{"compound": "TiSiC2", "space_group": "Pmc21", "method": "B3LYP", "calculated Eg (direct) [eV]": 1.901}
{"compound": "Sr₃Al₂As₄", "space_group": "C2/c", "system": "(100) biaxial strain, ε = +0.75%", "method": "GGA-PBEsol", "calculated VBM–CBM gap [eV]": 1.12}